Crystal, Space group, System, Method, Remark, Result
SeS2, "C2, monoclinic", at 2 GPa, PBE+D3(BJ), doubtful, hole mass (harmonic mean over directions) 0.411 m_e
Pb2B2O5, "P-1, triclinic", -, mBJ, doubtful, hole mass (harmonic mean over directions) 2.977 m_e
rutile MgF2, P42/mnm, +0.8% uniaxial strain along [110], r²SCAN, -, hole mass (harmonic mean over directions) 3.106 m_e
Na3B2Ta2NbO12, Amm2, -, r²SCAN, -, hole mass (harmonic mean over directions) 1.978 m_e
double perovskite Ba2CaMoO6, -, +1.5% biaxial strain in the (001) plane, SCAN, doubtful, hole mass (harmonic mean over directions) 1.870 m_e
Ba2ZrTiO6, "P4/mmm, tetragonal", -, GGA-PBE, doubtful, hole mass (harmonic mean over directions) 1.201 m_e
Y3AlO6, "Cm, monoclinic", -, GGA-PBE, doubtful, hole mass (harmonic mean over directions) 1.370 m_e
GaTe, -, sheet, PBE+D3, -, hole mass (harmonic mean over directions) 0.351 m_e
SnSi4C5, "R3m, rhombohedral", -, GGA-PBE, -, hole mass (harmonic mean over directions) 0.611 m_e
LiBiO3, "R-3c, rhombohedral", -3% biaxial strain in the (0001) plane, SCAN, doubtful, hole mass (harmonic mean over directions) 2.595 m_e
HfZrO4, "P-4m2, tetragonal", +2% uniaxial strain along [001], GGA-PBEsol, -, "hole mass (harmonic mean over directions) 1.231 m_e; energy relative to the unstrained cell 3.681 meV/atom; uniaxial stress, positive in tension 5.207 GPa"
Hf3TiO8, "Amm2, orthorhombic", -, GGA-PBEsol, doubtful, hole mass (harmonic mean over directions) 1.538 m_e